Relaxed structures from a DFT study of these cases:
- the reaction Fe(NH3)* + NH3(g) → Fe(NH3)2* at a top Fe atom (originally bonded to 5 Cl) on FeCl2(10-14)
- the reaction Fe(NH3)2* + 2 Cl* → Fe vacancy + FeCl2(NH3)2(g) at a top Fe atom (originally bonded to 5 Cl) on FeCl2(10-14)
- the reaction Fe* + 2 Cl* → Fe vacancy + FeCl2(g) at a top Fe atom (originally bonded to 5 Cl) on FeCl2(10-14)
- the reaction Fe* + 2 Cl* + 2 NH3(g) → Fe vacancy + FeCl2(NH3)2(g) at a top Fe atom (originally bonded to 5 Cl) on FeCl2(10-14)
- the etch reaction FeCl2(s) + 2 NH3(g) → FeCl2(NH3)2(g) of bulk FeCl2 (C2/m)
- a top Fe atom (originally bonded to 5 Cl) carrying 1 NH3 on FeCl2(10-14)
- a top Fe atom (originally bonded to 5 Cl) carrying 2 NH3 on FeCl2(10-14)

They can include metastable forms and reference structures, such as a clean host or a free molecule. Learned potentials proposed many of the starting structures, and made any amorphous part.

A slab (Cl48Fe24H6N2, net moment 96 μB), relaxed in r2SCAN+rVV10 with the first 18 atoms held:
80
Lattice="12.7054 0 0 4.7494 11.7843 0 0 0 27.5" pbc="T T F"
Cl 12.694 0.236 6
Cl 2.897 2.197 6.006
Cl 5.807 4.163 6.002
Cl 8.714 6.128 6.001
Cl 11.624 8.093 6
Cl 14.535 10.052 6.007
Cl 7.803 0.85 6.391
Cl 10.709 2.814 6.392
Cl 13.62 4.779 6.391
Cl 3.822 6.742 6.392
Cl 6.731 8.708 6.392
Cl 9.64 10.672 6.392
Fe 10.369 0.434 6.54
Fe 13.275 2.403 6.539
Fe 3.48 4.364 6.538
Fe 6.388 6.33 6.539
Fe 9.296 8.295 6.538
Fe 12.207 10.258 6.539
Fe 10.703 2.919 8.847
Cl 10.182 0.473 8.927
Fe 7.794 0.947 8.855
Cl 5.42 1.402 8.887
Cl 13.073 2.442 8.917
Cl 8.323 3.369 8.882
Cl 3.299 4.419 8.917
Fe 13.62 4.894 8.862
Cl 11.214 5.337 8.867
Cl 6.17 6.388 8.925
Fe 3.789 6.865 8.872
Cl 9.102 8.339 8.916
Fe 6.706 8.824 8.883
Cl 12.033 10.297 8.922
Fe 9.639 10.771 8.852
Cl 7.244 11.23 8.916
Cl 14.13 7.315 8.953
Cl 4.317 9.285 8.957
Cl 2.918 1.882 11.315
Cl 5.799 3.819 11.323
Cl 13.585 4.902 11.328
Fe 11.175 5.331 11.326
Cl 8.709 5.788 11.324
Cl 11.662 7.733 11.33
Cl 9.66 10.836 11.333
Cl 7.802 1.032 11.358
Fe 5.342 1.427 11.39
Cl 10.682 2.971 11.355
Fe 8.238 3.419 11.367
Cl 3.767 6.909 11.401
Cl 6.736 8.86 11.363
Fe 7.226 11.263 11.417
Fe 14.06 7.304 11.498
Fe 4.313 9.307 11.454
Cl 4.792 11.709 11.487
Cl 14.57 9.734 11.661
H 10.177 0.407 13.065
Fe 2.93 1.988 13.695
Fe 5.793 3.984 13.708
Fe 8.666 6.006 13.714
Fe 11.569 7.924 13.736
H 10.705 1.745 13.811
Cl 11.026 5.413 13.824
Cl 7.262 11.307 13.837
N 10.705 0.73 13.875
Cl 5.301 1.494 13.865
Cl 8.164 3.456 13.859
Cl 4.231 9.328 13.887
Fe 0.025 0.036 14.005
Cl 13.914 7.16 13.965
Cl 12.113 10.118 13.96
Fe 14.453 9.466 14.136
Cl 6.434 6.223 14.231
Cl 13.446 2.377 14.303
Cl 3.583 4.249 14.254
Cl 9.331 8.134 14.412
H 10.162 0.476 14.702
N 4.956 11.452 16.087
Cl 14.621 10.24 16.234
H 5.652 10.732 16.257
H 16.768 11.093 16.432
H 0.467 0.485 16.628

A slab (Cl48Fe24H6N2, net moment 96 μB), relaxed in r2SCAN+rVV10 with the first 18 atoms held:
80
Lattice="12.7054 0 0 4.7494 11.7843 0 0 0 27.5" pbc="T T F"
Cl 12.694 0.236 6
Cl 2.897 2.197 6.006
Cl 5.807 4.163 6.002
Cl 8.714 6.128 6.001
Cl 11.624 8.093 6
Cl 14.535 10.052 6.007
Cl 7.803 0.85 6.391
Cl 10.709 2.814 6.392
Cl 13.62 4.779 6.391
Cl 3.822 6.742 6.392
Cl 6.731 8.708 6.392
Cl 9.64 10.672 6.392
Fe 10.369 0.434 6.54
Fe 13.275 2.403 6.539
Fe 3.48 4.364 6.538
Fe 6.388 6.33 6.539
Fe 9.296 8.295 6.538
Fe 12.207 10.258 6.539
Fe 10.703 2.919 8.847
Cl 10.181 0.474 8.927
Fe 7.794 0.948 8.855
Cl 5.419 1.402 8.887
Cl 13.073 2.443 8.917
Cl 8.323 3.369 8.882
Cl 3.299 4.419 8.916
Fe 13.62 4.894 8.862
Cl 11.213 5.338 8.866
Cl 6.17 6.388 8.925
Fe 3.789 6.865 8.872
Cl 9.101 8.34 8.915
Fe 6.705 8.824 8.884
Cl 12.033 10.297 8.922
Fe 9.639 10.77 8.852
Cl 7.244 11.23 8.917
Cl 14.13 7.315 8.952
Cl 4.317 9.285 8.955
Cl 2.917 1.882 11.316
Cl 5.798 3.819 11.324
Cl 13.584 4.903 11.328
Fe 11.174 5.331 11.324
Cl 8.709 5.788 11.324
Cl 11.661 7.734 11.33
Cl 9.66 10.836 11.333
Cl 7.801 1.032 11.359
Fe 5.341 1.426 11.391
Cl 10.682 2.971 11.356
Fe 8.237 3.419 11.368
Cl 3.767 6.909 11.4
Cl 6.735 8.86 11.363
Fe 7.226 11.263 11.417
Fe 14.059 7.305 11.497
Fe 4.312 9.307 11.453
Cl 4.791 11.709 11.485
Cl 14.569 9.734 11.661
H 10.176 0.408 13.067
Fe 2.932 1.988 13.695
Fe 5.794 3.983 13.709
Fe 8.663 6.011 13.714
Fe 11.57 7.921 13.737
H 10.705 1.746 13.814
Cl 11.025 5.415 13.823
Cl 7.263 11.305 13.837
N 10.704 0.73 13.877
Cl 5.302 1.493 13.866
Cl 8.164 3.458 13.86
Cl 4.231 9.33 13.886
Fe 0.025 0.036 14.004
Cl 13.916 7.159 13.964
Cl 12.112 10.115 13.96
Fe 14.453 9.466 14.136
Cl 6.432 6.225 14.229
Cl 13.447 2.377 14.302
Cl 3.584 4.248 14.257
Cl 9.33 8.136 14.414
H 10.162 0.475 14.704
N 4.955 11.453 16.086
Cl 14.62 10.241 16.234
H 5.65 10.733 16.257
H 16.766 11.096 16.433
H 0.467 0.487 16.626

A slab (Cl48Fe24H6N2, net moment 96 μB), relaxed in r2SCAN+rVV10 with the first 18 atoms held:
80
Lattice="12.7054 0 0 4.7494 11.7843 0 0 0 27.5" pbc="T T F"
Cl 12.694 0.236 6
Cl 2.897 2.197 6.006
Cl 5.807 4.163 6.002
Cl 8.714 6.128 6.001
Cl 11.624 8.093 6
Cl 14.535 10.052 6.007
Cl 7.803 0.85 6.391
Cl 10.709 2.814 6.392
Cl 13.62 4.779 6.391
Cl 3.822 6.742 6.392
Cl 6.731 8.708 6.392
Cl 9.64 10.672 6.392
Fe 10.369 0.434 6.54
Fe 13.275 2.403 6.539
Fe 3.48 4.364 6.538
Fe 6.388 6.33 6.539
Fe 9.296 8.295 6.538
Fe 12.207 10.258 6.539
Fe 10.709 2.909 8.838
Cl 10.178 0.479 8.915
Fe 7.778 0.96 8.864
Cl 5.394 1.406 8.931
Cl 13.096 2.431 8.925
Cl 8.326 3.371 8.876
Cl 3.289 4.4 8.924
Fe 13.613 4.871 8.853
Cl 11.229 5.329 8.873
Cl 6.189 6.383 8.919
Fe 3.805 6.85 8.858
Cl 14.13 7.287 8.899
Cl 9.088 8.359 8.92
Fe 6.703 8.832 8.898
Cl 4.335 9.278 8.897
Cl 12.014 10.302 8.918
Fe 9.636 10.789 8.87
Cl 7.233 11.263 8.987
Cl 7.832 1.01 11.341
Cl 10.71 2.986 11.331
Cl 5.849 3.808 11.314
Cl 8.715 5.792 11.318
Cl 11.605 7.755 11.323
Cl 14.516 9.701 11.322
Fe 8.279 3.395 11.364
Cl 13.593 4.936 11.352
Fe 11.159 5.387 11.358
Cl 3.8 6.911 11.354
Fe 14.066 7.329 11.405
Cl 6.708 8.843 11.388
Fe 4.287 9.274 11.39
Cl 9.642 10.852 11.372
Fe 5.394 1.44 11.466
Fe 7.186 11.239 11.462
Cl 4.712 11.652 11.49
Cl 2.932 1.887 11.648
H 13.311 2.484 13.01
Fe 5.846 3.944 13.706
Fe 8.704 5.95 13.705
Fe 11.618 7.892 13.707
Fe 14.482 9.913 13.694
N 12.809 2.141 13.829
H 11.875 2.541 13.763
Cl 8.248 3.477 13.842
Cl 11.085 5.38 13.843
Cl 5.573 1.467 13.933
Cl 13.949 7.34 13.858
Cl 4.093 9.274 13.885
Cl 7.164 11.302 13.869
Fe 12.616 0.013 14.015
Cl 3.613 4.311 13.996
Fe 3.262 1.905 14.116
Cl 10.229 0.332 14.289
Cl 6.492 6.202 14.273
Cl 9.396 8.153 14.282
Cl 12.245 10.109 14.26
H 13.257 2.553 14.648
N 4.946 11.473 16.089
Cl 2.484 2.015 16.215
H 5.334 10.551 16.258
H 0.881 0.371 16.427
H 16.801 11.559 16.635

A slab (Cl48Fe24H6N2, net moment 96 μB), relaxed in r2SCAN+rVV10 with the first 18 atoms held:
80
Lattice="12.7054 0 0 4.7494 11.7843 0 0 0 27.5" pbc="T T F"
Cl 12.694 0.236 6
Cl 2.897 2.197 6.006
Cl 5.807 4.163 6.002
Cl 8.714 6.128 6.001
Cl 11.624 8.093 6
Cl 14.535 10.052 6.007
Cl 7.803 0.85 6.391
Cl 10.709 2.814 6.392
Cl 13.62 4.779 6.391
Cl 3.822 6.742 6.392
Cl 6.731 8.708 6.392
Cl 9.64 10.672 6.392
Fe 10.369 0.434 6.54
Fe 13.275 2.403 6.539
Fe 3.48 4.364 6.538
Fe 6.388 6.33 6.539
Fe 9.296 8.295 6.538
Fe 12.207 10.258 6.539
Fe 10.707 2.916 8.846
Cl 10.182 0.478 8.927
Fe 7.798 0.954 8.859
Cl 5.418 1.407 8.894
Cl 13.082 2.448 8.923
Cl 8.323 3.373 8.883
Cl 3.282 4.414 8.917
Fe 13.613 4.899 8.855
Cl 11.221 5.334 8.893
Cl 6.199 6.378 8.918
Fe 3.804 6.862 8.878
Cl 14.126 7.309 8.878
Cl 9.085 8.351 8.925
Fe 6.694 8.814 8.872
Cl 4.33 9.273 8.937
Cl 12.02 10.304 8.922
Fe 9.635 10.781 8.856
Cl 7.233 11.231 8.947
Cl 2.915 1.899 11.323
Cl 5.808 3.824 11.338
Cl 8.702 5.799 11.331
Cl 11.629 7.76 11.324
Cl 7.802 1.032 11.364
Fe 5.336 1.429 11.396
Cl 10.692 2.997 11.356
Fe 8.248 3.416 11.362
Cl 13.602 4.981 11.352
Fe 11.167 5.387 11.383
Cl 3.816 6.893 11.358
Fe 14.104 7.365 11.376
Cl 6.667 8.875 11.4
Cl 9.643 10.843 11.352
Fe 7.194 11.281 11.437
Fe 4.261 9.319 11.461
Cl 14.583 9.681 11.454
Cl 4.758 11.735 11.556
H 10.109 0.254 13.228
Fe 2.944 2.025 13.699
Fe 5.827 4.01 13.722
Fe 8.719 6.01 13.709
Fe 11.63 7.935 13.69
H 10.578 1.716 13.769
Cl 5.307 1.507 13.873
Cl 8.182 3.458 13.865
Cl 11.039 5.403 13.859
Cl 13.944 7.176 13.926
Cl 7.251 11.341 13.851
Fe 12.702 0.115 14.04
N 10.652 0.718 13.956
Cl 4.136 9.38 13.969
Cl 12.407 10.116 14.154
Cl 13.449 2.439 14.27
Cl 3.621 4.277 14.285
Cl 6.504 6.25 14.272
Cl 9.418 8.224 14.266
Fe 14.566 9.36 14.673
H 10.163 0.536 14.832
N 5.006 11.571 16.118
H 5.752 10.901 16.278
H 16.857 11.178 16.524
H 0.494 0.637 16.619
Cl 14.779 10.271 16.688
